Calculated properties

subsurface N_i in WSi2(112) (tetragonal, Si termination), adsorbate density 9.7 N nm⁻² (8/cell), lowest-energy subsurface position of the weakest-bound atom for depths down to 2.15 Å, remaining adsorbates on the surface by rev-vdW-DF2 (remark: this method missed its lab check on pure metals; the layer reconstructs the surface, and other reconstructions may be lower; reference state: metastable, as a structure with one of the layer's atoms under the surface lies lower) -> E_rel with respect to N_ads 0.22 eV
interstitial N atom beneath the Pt(111) surface, nitrogen overlayer of 10.6 atoms/nm² (5 per cell), most loosely bound atom at its most stable interstitial site 2.15–4.3 Å deep, others left adsorbed by BEEF-vdW on rescaled rev-vdW-DF2 geometries (remark: the same calculation in rev-vdW-DF2 missed its lab check on pure metals; reference state: metastable, as a structure with two adatoms bonded lies lower) -> E_rel with respect to N_ads -0.48 eV
subsurface interstitial N under the Mo/Si-terminated tetragonal MoSi2(110) surface, nitrogen overlayer of 9.3 atoms/nm² (5 per cell), most loosely bound atom at its most stable interstitial site 2.15–4.3 Å deep, others left adsorbed by RPBE on rescaled rev-vdW-DF2 geometries (remark: the same calculation in rev-vdW-DF2 missed its lab check on pure metals; the layer reconstructs the surface, and other reconstructions may be lower; reference state: metastable, as a structure with another adatom moved lies lower) -> E_rel with respect to N_ads 2.05 eV
N occupying a subsurface interstitial site under ferromagnetic Co(0001), adsorbate density 4.2 N nm⁻² (2/cell), lowest-energy subsurface position of the weakest-bound atom for depths down to 2.15 Å, remaining adsorbates on the surface by r²SCAN+rVV10 on rescaled rev-vdW-DF2 geometries (remark: the same calculation in rev-vdW-DF2 missed its lab check on pure metals) -> E_rel with respect to N_ads 0.83 eV
subsurface N_i in NiAl(100) (Al termination), adsorbate density 4.5 N nm⁻² (3/cell), lowest-energy subsurface position of the weakest-bound atom for depths down to 2.15 Å, remaining adsorbates on the surface by r²SCAN+rVV10 on rescaled rev-vdW-DF2 geometries (remark: the same calculation in rev-vdW-DF2 missed its lab check on pure metals) -> E_rel with respect to N_ads 2.09 eV
subsurface interstitial N under the Si-terminated C49-TiSi2(021) surface, axes a < c < b, the most weakly bound atom of an adsorbed layer of 9.8 N atoms/nm² (8 per cell), with the others left on the surface, most stable site 2.37 to 4.73 Å deep by rev-vdW-DF2 (remark: this method missed its lab check on pure metals; the real surface would probably be partly covered by its own adatoms; the layer reconstructs the surface, and other reconstructions may be lower; reference state: metastable, as a structure with one of the layer's atoms under the surface lies lower) -> E_rel with respect to N_ads 1.27 eV
interstitial N atom beneath the Cu(111) surface, nitrogen overlayer of 9.9 atoms/nm² (5 per cell), most loosely bound atom at its most stable interstitial site 2.15–4.3 Å deep, others left adsorbed by r²SCAN+rVV10 on rescaled rev-vdW-DF2 geometries (remark: the same calculation in rev-vdW-DF2 missed its lab check on pure metals; the layer reconstructs the surface, and other reconstructions may be lower; metastable, as a structure with two adatoms bonded lies lower; reference state: metastable, as a structure with two adatoms bonded lies lower) -> E_rel with respect to N_ads -0.97 eV
interstitial N atom beneath the Ru(10-11) surface, nitrogen overlayer of 4.5 atoms/nm² (3 per cell), most loosely bound atom at its most stable interstitial site 2.15–4.3 Å deep, others left adsorbed by BEEF-vdW on rescaled rev-vdW-DF2 geometries (remark: the same calculation in rev-vdW-DF2 missed its lab check on pure metals) -> E_rel with respect to N_ads 2.45 eV